Simulation summary

crystal	symmetry	system	theory	remark	result
hexagonal ZnO	P63mc	+1% equibiaxial strain in (11-20)	Tersoff (force field)	-	wavenumber of the lowest-lying optical phonon at the Brillouin zone centre (negative if imaginary) 29.04 1/cm
LaMg6In2	P4/mmm	-	vdW-DF3-opt2	-	wavenumber of the lowest-lying optical phonon at the Brillouin zone centre (negative if imaginary) 57.78 1/cm
tetragonal SrZnGeS4	I-4	-	DFT-r2SCAN	-	wavenumber of the lowest-lying optical phonon at the Brillouin zone centre (negative if imaginary) 87.89 1/cm; mean electronic dielectric constant ε_∞ 4.945; n_avg (long-wavelength limit, mean over directions) 2.224; optical birefringence (extraordinary minus ordinary) -0.073
ZrIr2Ni	P4/mmm	-	HSE12s	-	wavenumber of the lowest-lying optical phonon at the Brillouin zone centre (negative if imaginary) 142.0 1/cm
orthorhombic Zr2HfN3	Immm	-	DFT-PBEsol	-	wavenumber of the lowest-lying optical phonon at the Brillouin zone centre (negative if imaginary) 140.3 1/cm; electron-phonon coupling strength λ 0.669; conduction-electron mean free path at 300 K 6.152 nm
CSi5	I-4m2	-	DFT-r2SCAN	metallic, and in good metals electrons carry most of the heat; the lattice part leaves out scattering by electrons, so may be too high	wavenumber of the lowest-lying optical phonon at the Brillouin zone centre (negative if imaginary) 141.2 1/cm; direction-averaged lattice contribution to the thermal conductivity at 300 K 46.54 W/mK; lattice thermal conductivity perpendicular to the c axis at 300 K 51.01 W/mK; isotropic average of the lattice thermal conductivity tensor at 300 K in the absence of isotopic disorder 48.09 W/mK
cubic Al4LaY	F-43m	-	DFT-r2SCAN	-	wavenumber of the lowest-lying optical phonon at the Brillouin zone centre (negative if imaginary) 135.5 1/cm
Ga2AlBSb4	P3m1	+1% biaxial strain in the (0001) plane	DFT-r2SCAN	-	wavenumber of the lowest-lying optical phonon at the Brillouin zone centre (negative if imaginary) 40.50 1/cm
cubic MgO2	Pa-3	-1.5% biaxial (001) strain at constant perpendicular cell length	DFT-r2SCAN	-	wavenumber of the lowest-lying optical phonon at the Brillouin zone centre (negative if imaginary) 224.5 1/cm; mean electronic dielectric constant ε_∞ 2.854; n_avg (long-wavelength limit, mean over directions) 1.690
LaRh2B2O	I4/mmm	+3% shear strain between [110] and [001]	DFT-HSE06	-	wavenumber of the lowest-lying optical phonon at the Brillouin zone centre (negative if imaginary) 115.0 1/cm
rhombohedral Mg2Zn3S2Se3	R3m	-	PET-OMAD-S (machine-learned potential)	-	wavenumber of the lowest-lying optical phonon at the Brillouin zone centre (negative if imaginary) 34.86 1/cm
orthorhombic Ca2MgPd2	Immm	+0.8% equibiaxial strain in (001)	DFT-r2SCAN	-	wavenumber of the lowest-lying optical phonon at the Brillouin zone centre (negative if imaginary) 95.61 1/cm